crystal	case	theory	remark	Pd 3d5/2 core-level binding energy relative to E<sub>F</sub> (calibrated against one experimental peak) [eV]	Pd 3d5/2 relative binding energy (substrate line set to zero) [eV]	initial-state contribution to the substrate-referenced palladium 3d5/2 binding-energy shift [eV]	screening component of the substrate-referenced palladium 3d5/2 binding-energy shift [eV]
bare Pd(111)	surface Pd atom (bonded to H and 9 Pd, and to Si of the adsorbate; 0.1 Å above the adsorbate-free surface's top heavy atom; one of 2 alike) beside the adsorbed product of the step SiH4 → SiH3* + H*, coverage 0.95 per nm²	r²SCAN ΔSCF on r²SCAN+rVV10 geometries	its lab check passed, but had no case like this; the product may have lower forms	336.04	0.95	0.63	0.32